Computed values

Crystal  Space group  Functional  Density of states within about 0.2 eV of the Fermi level [states/eV per atom]  Mean Fermi velocity [10⁵ m/s]
ZrP  P63/mmc  DFT-PBEsol  0.562  4.438